DFT results

r²SCAN run on InGaZnO4 (amorphous, low density, 4.75 g/cm³), O atom (bonded to 1 In, 1 Ga and 1 Zn; 2.63 Å from the defect) at an O vacancy holding two H (charge +2; as one H on metal and a hydroxyl; the missing O was bonded to 2 In and 1 Ga; nearest metals Ga at 1.7 Å, In at 2.0 Å, In at 2.3 Å, In at 3.6 Å and Zn at 4.6 Å) (remark: such values missed their lab check; a learned potential made the glass) finished: ¹⁷O quadrupole coupling C_Q (eQV_zz/h) = -3.69 MHz, asymmetry η_Q of the quadrupole coupling tensor = 0.72
r2SCAN+rVV10 run on AlEt3 adsorbed on bare Ru(0001), coverage 0.99 per nm², intact (remark: partly dissociated, with a bond stretched by over 18%) finished: shortest Al-Ru bond length between adsorbate and surface = 2.52 angstrom, shortest C-Ru bond length between adsorbate and surface = 2.24 angstrom, shortest H-Ru bond length between adsorbate and surface = 2.04 angstrom, largest Δr(Al–C) upon adsorption = 0.379 angstrom, largest Δr(C–H) upon adsorption = 0.028 angstrom, largest change in carbon-carbon bond length on adsorption = -0.013 angstrom
r²SCAN run on amorphous In-Ga-Zn-O (In:Ga:Zn = 10:1:1), O atom (bonded to 3 In and 1 Ga; 3.72 Å from the defect) at interstitial H (charge -1; as a hydroxyl; nearest metals In at 2.6 Å, Ga at 2.6 Å, Ga at 2.8 Å, In at 2.8 Å and In at 3.1 Å) (remark: such values missed their lab check; a learned potential made the glass; it may ionize in a larger cell; metals trap two of the electrons, and in HSE06 such forms are almost never as stable as charge +1; includes a lasting rearrangement of the glass) finished: ¹⁷O quadrupole coupling C_Q (eQV_zz/h) = 2.22 MHz, asymmetry η_Q of the quadrupole coupling tensor = 0.22
PBE0-D3(BJ)//ωB97X-D3(BJ) run on gas-phase dissociative electron attachment e⁻ + ZnMe(dmp) → ZnMe + dmp⁻, dmp: 3-dimethylaminopropyl (remark: not checked against measurements) finished: reaction threshold energy from thermochemistry at 0 K = 3.29 eV
ωB97M-V/SMD//B3LYP-D4 run on H3PO4-induced splitting of YCl2(H2O)-OY(OH)2(H2O) (Y2O3 model cluster) at its Y–O bond under aqueous conditions, 3 further explicit waters, etchant at 1 mol/L, a path on which the metal first binds the new group (remark: this method missed its lab check; includes the metal's uptake of water; the metal may hold too few waters; forms with a further bridge, which can be much lower, were left out) finished: electronic complexation energy (reactant complex minus separated reactants) = -217.2 kJ mol⁻¹, ΔE‡_el (separated reactants → TS1, Y-O bond formation) = -210.9 kJ mol⁻¹, electronic energy of the first intermediate (bond intact, new non-water ligand on the metal) relative to the separated reactants = -281.8 kJ mol⁻¹, relative electronic energy of TS2 (H transfer, separated reactants as zero) = -236.5 kJ mol⁻¹, electronic energy, with respect to the isolated reactants, of the second intermediate with the bond unbroken and a new group other than H2O bound to the metal centre = -245.6 kJ mol⁻¹, ΔE(TS3, Y–O cleavage) relative to isolated reactants = -230.1 kJ mol⁻¹
PBEsol on r2SCAN geometries run on slab of orthorhombic Hf0.5Zr0.5O2 between the (001) faces of two tungsten electrodes, with a further 6.0 O atoms per square nanometre, F on O's site (1.9 Å into the orthorhombic Hf0.5Zr0.5O2 from the electrode's outer plane that the polarization points away from; nearest its centre are F at 0.0 Å, Hf at 2.2 Å and W at 2.3 Å) in a stack (remark: atoms' shifts narrowly missed their lab check; one small model of the interface; the stack has a lower, rebuilt form) finished: defect-induced initial-state Zr 3d CLS of a single atom at 3.7 Å from the centre of the defect = -0.03 eV, defect-induced initial-state O 1s CLS of a single atom at 3.8 Å from the centre of the defect = 0.08 eV
r2SCAN+rVV10 run on bare TiN(100) surface, reaction HfCp2Cl2 → Hf(C5H5)Cl2* + C5H5* (HfCp2Cl2 = dichlorobis(cyclopentadienyl)hafnium), 1.16 nm² cell (remark: this method missed its lab check on barriers; the path was followed in a higher electronic state) finished: barrier height measured from the adsorbed state = 1.22 eV, apparent barrier (transition state vs. separated reactants) = -0.10 eV
optB88-vdW//rev-vdW-DF2 run on SiHF adsorbed on Si-terminated tetragonal MoSi2(112) (remark: the same calculation in rev-vdW-DF2 missed its lab check) finished: energy of formation from HF(g), SiH4(g) and H2(g) = -1.68 eV
r2SCAN+rVV10//rev-vdW-DF2 run on scission of surface-bound RhCl(PF3)2 into surface-bound RhCl(PF3) and PF3 on Rh(111) predosed with H to 5.1 atoms/nm², 1.57 nm² cell (remark: the same calculation in rev-vdW-DF2 missed its lab check on clean surfaces' barriers; the slab's lower magnetic state isn't used) finished: apparent activation energy relative to the gas-phase reactant = -3.49 eV, difference in gas-referenced transition-state energy between the covered and clean surfaces (covered − clean) = 0.18 eV
rev-vdW-DF2//r2SCAN+rVV10 run on amorphous Si3N4 with 4.3 NH2 and 4.3 NH per nm², reaction [C5H7O2]* + Mo(NtBu)2(NMe2)2 → NMe2* + [C5H7O2]Mo(NtBu)2(NMe2) (Mo(NtBu)2(NMe2)2 = bis(tert-butylimido)bis(dimethylamido)molybdenum) at a full inhibitor layer of acetylacetone (enol) (bound by Hacac + NH2* → C5H7O2* + NH3; 3.4 per nm²), 1.16 nm² cell (remark: not checked against measurements; crowded by its periodic images; from a constrained structure, not a true saddle; its edge-sharing tetrahedra may be unusually reactive; one patch of a glass that a learned potential made; the slab has a lower form) finished: barrier height measured from the adsorbed state = 5.70 eV
a mean-field microkinetic model on r2SCAN+rVV10//rev-vdW-DF2 (worse than guessing on published processes) run on thermal ALD of Mo on Mo(110) from Mo(CH2CHCHCH2)3, then CH3CH2I, then H2, doses: 10 Pa for 2 s then 100 Pa for 10 s then 100 Pa for 10 s, with 5 s purges (remark: this model missed its lab check; the precursor already loosens a ligand as it lands; the model has no sink for the precursor's carbon, so any that stays limits growth; no growth of Mo, with solid MoC favoured; that may be false, as this functional puts deposition too far uphill; not yet steady) finished: net Mo deposition per ALD cycle at 100 °C = 0.00 atoms/nm², net Mo deposition per ALD cycle at 400 °C = 0.031 atoms/nm²
r2SCAN+rVV10 run on amorphous-phase ZrSiO4, reaction Zr-O + H2O → Zr-OH + H-O of one molecule with one Zr-O bond, at one 2.02 Å bond picked for a low product, with the attacked Zr bonded to 6 O, and the leaving O to 3 Zr at angles of 92° and 159° to the bond (remark: this method missed its lab check on reaction energies; a learned potential made the glass; other bonds change too; the search is unsure in glasses with a metal; the attacked bond doesn't fully break) finished: Gibbs free energy of reaction at 25 °C with each gas at 1 bar = -1.00 eV, Gibbs free energy of reaction at 400 °C with each gas at 1 bar = -0.37 eV, Gibbs free energy of reaction at 900 °C with each gas at 1 bar = 0.42 eV
ωB97M-V/SMD//B3LYP-D4 with no outer waters run on [Ni(HO2)2(H2O)4](aq), octahedral, triplet, ligand bound by 2 O, protonated at O ×2; ligand, in any protonation state: peroxide finished: IAO partial charge of Ni = 1.36 e, mean intrinsic atomic orbital (IAO) charge per HO2 ligand = -0.78 e, IAO group charge averaged over the water ligands = 0.05 e, most positive IAO partial charge among the hydrogen atoms = 0.428 e, atomic spin population of nickel = 1.75
HSE run on P_Se in free-standing monolayer GaSe (remark: such values missed their lab check) finished: trap level E_t − E_v (1+/0) = 0.41 eV, trap depth E_c − E_t (1+/0) = 2.43 eV, charge-state transition energy E(+1/0) on the absolute vacuum scale = -5.90 eV, trap level E_t − E_v (0/1-) = 1.16 eV, trap depth E_c − E_t (0/1-) = 1.69 eV, charge-state transition energy E(0/-1) on the absolute vacuum scale = -5.15 eV
PBEsol on HSE06 geometries run on amorphous Al2O3 on bixbyite In2O3(001), model's 60 O atoms bonded to four In in the bixbyite In2O3 in a stack (remark: atoms' shifts narrowly missed their lab check; one small model of the interface) finished: mean initial-state O 1s binding-energy shift (relative to the mean line inside the bixbyite In2O3) = 0.01 eV, lowest initial-state O 1s binding-energy shift (relative to the mean line inside the bixbyite In2O3) = -0.31 eV, highest initial-state O 1s binding-energy shift (relative to the mean line inside the bixbyite In2O3) = 0.40 eV
r2SCAN + transition-state theory with a kT/h prefactor run on O-vacancy defect near the interface of an amorphous Al2O3 film on amorphous InGaZn4O7, 0.4 Å into the amorphous Al2O3 from interface 2, total charge +2, reaction: H in the O vacancy + H on a nearby anion → the vacancy + H2 (remark: one path at one site in one model; an end point may not be fully relaxed; more than one step, with one saddle converged; not checked against measurements) finished: log10 of the ZPE-corrected forward rate constant in s⁻¹ at 125 °C = 3.8, log10 of the ZPE-corrected forward rate constant in s⁻¹ at 400 °C = 7.8
r2SCAN+rVV10 run on a-SiO2 slab with 4.1 surface OH per nm², reaction [C4H12NSi]* + Ru(chd)(CO)3 → [C4H12NSi]Ru(chd)(CO)2* + CO (Ru(chd)(CO)3 = tricarbonyl(1,3-cyclohexadiene)ruthenium) at a full inhibitor layer of bis(dimethylamino)dimethylsilane (bound by SiMe2(NMe2)2 + H* → SiC4H12N* + C2H7N; 2.1 per nm²), 1.45 nm² cell (remark: an unconfirmed saddle; one patch of a glass that a learned potential made; the slab has a lower form) finished: Bader charge of the reacting N atom at the transition state = -1.46 e, Bader charge of the reacting Ru atom at the transition state = 0.80 e, Bader charge of the reacting C atom at the transition state = 1.12 e
PBE0-D3(BJ)//ωB97X-D3(BJ) run on gaseous HfClBr2⁻, singlet, anion of: dibromochlorohafnium finished: singlet–triplet electronic energy gap (E_T − E_S) = 0.23 eV
LAK + Landauer transport run on Σ17 symmetric tilt CSL boundary with GB plane (223) and rotation axis [1-10] in fcc Cu (remark: the same calculation in r2SCAN missed its lab check) finished: area-normalized resistance = 0.142 fΩ m², electron reflection coefficient R (mean) = 13.7 %, area-normalised Landauer conductance, G/A = 0.9632 ×10¹⁵ S/m²
HSE06 on r2SCAN geometries run on amorphous In-Ga-Zn-O (In:Ga:Zn = 1:4:1), O atom (bonded to 2 Ga and 1 Zn at 1.80 to 1.99 Å), defect-free, quenched sample 1 (remark: such values missed their lab check; a learned potential made the glass) finished: ¹⁷O quadrupole coupling C_Q (eQV_zz/h) = 4.93 MHz
r²SCAN run on tetragonal AlTi (P4/mmm), interstitial C diffusion (remark: not checked against measurements; run without spin, though r2SCAN would give the crystal moments; reaching this path from the most stable site may cost more) finished: diffusion barrier in the (001) plane without zero-point correction = 2.53 eV, E_m in the (001) plane (incl. ZPE) = 2.49 eV
r²SCAN run on amorphous In-Ga-Zn oxide (In:Ga:Zn = 1:3:2), Ga atom (bonded to 5 O; 3.29 Å from the defect) at an O vacancy holding two H (charge 0; as two H on metals; the missing O was bonded to 1 In, 1 Ga and 2 Zn; nearest metals Zn at 1.7 Å, Ga at 1.9 Å, Zn at 2.3 Å, In at 2.4 Å and Zn at 3.5 Å) (remark: not checked against measurements; a learned potential made the glass; with the core hole its sign may differ) finished: Ga 1s binding energy shift without final-state effects, relative to the Ga average in the defect-free film = 0.24 eV, initial-state ΔBE(Ga 1s) vs. the same atom without the defect = 0.06 eV
PBE0-D3(BJ)//ωB97X-D3(BJ) run on gaseous In(OH), name: hydroxoindium (remark: not checked against measurements; more diffuse functions might bind the anion more) finished: adiabatic electron affinity (EA_a) = 0.15 eV, vertical photodetachment energy of the anion = 0.21 eV
CCSD(T)//ωB97X-D3(BJ) run on the gas-phase ion-pair formation e⁻ + GaH3(OH2) → GaH3⁻ + H2O⁺ + e⁻ (remark: not checked against measurements) finished: reaction threshold energy from thermochemistry at 0 K = 12.71 eV